Crystal & Space group & System & Method & Remark & Result \\
\hline
the gas-phase dissociative ionization e⁻ + Ni(vtms)(CO)3 → Ni(CO)3 + SiMe3(vinyl)⁺ + 2 e⁻ & - & vtms: vinyltrimethylsilane & B2GP-PLYP-D3(BJ)//ωB97X-D3(BJ) & not checked against measurements; the double hybrid and the other functionals disagree & 0 K thermochemical limit for the reaction 10.44 eV \\
unsupported 8-cation-layer Hf0.5Zr0.5O2 (110) slab cleaved from the monoclinic P21/c phase & - & Hf and Zr in alternate planes, with 1 HF taken up on each face per 38 Å² cell & r²SCAN+rVV10 & not checked against measurements; sensitive to the arrangement of H; the k-mesh can miss a band edge & depth of the valence band maximum below the higher of the two surface vacuum levels 7.66 eV; IE (lower-E_vac face) 7.58 eV; E_vac − E_CBM at the surface with the higher vacuum level 3.29 eV; electron affinity Eea of the termination with the lower vacuum energy 3.21 eV; computed bandgap (counting any surface states) 4.37 eV \\
CoF2(110) facet & - & reaction CoCl2* → Co vacancy + CoCl2(g) at a top Co atom (originally bonded to 5 F), 1.25 nm² cell & r²SCAN+rVV10 & not checked against measurements; a structure isn't fully relaxed & desorption energy of the etching product 4.20 eV \\
diamond (C) & - & substitutional Ca atom, charge +2, 2 unpaired electrons, no free-carrier scattering & r²SCAN + T-matrix and Boltzmann transport & this method missed its lab check on dopants that give free carriers; leaves out scattering by the defect's spin or reorientation; may not be converged in the phonon mesh; rough, as its spin state depends on the k-points & lattice thermal conductivity κL (300 K, 1e17 defects/cm³) 2310 W/m-K; kL (300 K, defect conc. 1e18 cm⁻³) 2140 W/m-K; lattice heat conductivity for 1 × 10¹⁹ defects per cubic centimeter at 300 K 1440 W/m-K; lattice thermal conductivity κL (300 K, 1e20 defects/cm³) 466 W/m-K \\
gaseous SrCl & - & name: strontium monochloride & G0W0@ωB97X-D3(BJ)//ωB97X-D3(BJ) & not checked against measurements & binding energy of the occupied level numbered 1 from the HOMO, degenerate sets counted once 5.8 eV; binding energy of the occupied level numbered 2 from the HOMO, degenerate sets counted once 10.4 eV; binding energy of the occupied level numbered 3 from the HOMO, degenerate sets counted once 10.9 eV; binding energy of the occupied level numbered 4 from the HOMO, degenerate sets counted once 22.7 eV \\
aluminum nitride (AlN) & - & Al-site W, charge +2, 1 unpaired electron & DFT-PBEsol & from a small supercell, whose images affect the defect strongly; the force constants are rough; sensitive to a small gap between the defect's levels & W–N stretching force constant for the 2 nearest N neighbors 17.8 eV/Å²; spring constant for stretching between tungsten and the 3rd closest nitrogen atom 17.7 eV/Å²; W–N stretching force constant for the 4th nearest N atom 15.1 eV/Å² \\
cobalt silicide (CoSi2) & Fm-3m & cleavage fracture on a (111) plane decorated with Al_Co substitutional defects, fluorite-type structure, 2.05 Al per nm² or 1 per 4 primitive cells of the plane, neutral cell, cut between atomic planes 1.53 Å apart, with Si outermost on both sides, with Al on the relaxed surface after cleaving & DFT-r2SCAN & - & work function (of the face with Al) 4.57 eV \\
nickel silicide (NiSi2) & Fm-3m & one extra Co atom, having taken the site of one Ni, which it pushed off & DFT-r2SCAN & the real crystal may never be dilute in its defects & off-site displacement of Co relative to the nearest Ni site of the defect-free lattice 0.02 Å \\
the aqueous equilibrium [Pt(NH2OH)(H2O)3]²⁺ ⇌ [Pt(NH2OH)(OH)(H2O)2]⁺ + H⁺ & - & ligand, in any protonation state: hydroxylamine & r²SCAN-D4/SMD//B3LYP-D4 with 12 explicit outer waters & the same calculation in ωB97M-V/SMD missed its lab check; the method's mean absolute error on like measurements is 2.6 log units & ionisation constant pKa at 25 °C -0.8 \\
the aqueous cleavage of the Si-N bond of SiF3-NHCH3 (a cluster model of SiCN) by HF & - & 3 further explicit waters, etchant at 1 mol/L, associative path & LC-ωPBE-D3(BJ)/SMD//B3LYP-D4 & this method missed its lab check & G(TS4) − G(separated reactants), Si-N breaks, 3 H transfers, 25 °C -3.2 kJ mol⁻¹; Gibbs free energy of the product complex relative to the separated reactants at 25 °C -105.6 kJ mol⁻¹ \\
wurtzite GaN & P63mc & W on Ga's site, charge +2, spin 1/2, about Cs symmetry, nucleus: Ga with 4 N at 1.91 to 2.06 Å, 3.2 Å from the atom with the most spin, mean of 2 alike & DFT-HSE06 & the isotropic part lacks core polarization & ⁶⁹Ga principal hyperfine coupling constant (smallest in magnitude) 27.2 MHz; intermediate-magnitude principal value of the ⁶⁹Ga hyperfine tensor 27.7 MHz; largest-magnitude principal value of the ⁶⁹Ga hyperfine tensor 31.3 MHz \\
HfO2 & Pca21 & Sr on Hf's site next to Ta on Hf's site, charge 0, spin 1/2, about C1 symmetry, nucleus: Hf with 7 O at 2.01 to 2.31 Å, 2.08 Å from the atom with the most spin & PBEsol on HSE06 geometries & this charge is never the stable one; the electron may be partly the host's own; the isotropic part lacks core polarization & Hf-177 isotropic HFCC -17.4 MHz; axial part (A∥ − A_iso)/2 of the ¹⁷⁷Hf hyperfine tensor -0.75 MHz \\
oxidation of the Si–H bond in the silicon cluster model SiH(SiH3)2–H by aqueous H2O2 & - & 3 further explicit waters, etchant at 1 mol/L, an alternative to the lowest path found, one-step oxidation & LC-ωPBE-D3(BJ)/SMD//B3LYP-D4 & this method missed its lab check & ΔG‡ at 25 °C (maximum rise in G from the reactants or any prior minimum) 174.2 kJ mol⁻¹ \\
m-ZrO2 & - & Zr-site Ta complexed with Zr-site Sc, charge +1, spin 1/2, about C1 symmetry, nucleus: Ta with 7 O at 1.94 to 2.22 Å, part of the defect, 4.83 Å from the atom with the most spin & DD-PBE0 on HSE06 geometries & transition-metal guests' couplings missed their lab check; the isotropic part lacks core polarization & dipolar hyperfine coupling constant of ¹⁸¹Ta (T in A∥ = a_iso + 2T) 0.04 MHz \\
Ti3SiC2 & P63/mmc & Mn on Ti's site, the lowest of the inequivalent sites & PBEsol on r²SCAN geometries & not checked against measurements & defect formation energy of dissolved Mn, chemical potentials fixed by bulk Mn and bulk Ti 1.84 eV \\
amorphous In-Ga-O with In:Ga = 1:1 & - & Ga atom (bonded to 4 O; 3.22 Å from the defect) at an O vacancy holding one H (charge -1; as H on metal; the missing O was bonded to 1 In and 2 Ga; nearest metals Ga at 1.6 Å, Ga at 1.6 Å, In at 2.3 Å, In at 3.4 Å and Ga at 3.6 Å) & DFT-r2SCAN & such values missed their lab check; a learned potential made the glass; metals trap two of the electrons, and in HSE06 such forms are almost never as stable as charge +1 & ⁷¹Ga quadrupole coupling C_Q (eQV_zz/h) 16.0 MHz; EFG asymmetry parameter η 0.72 \\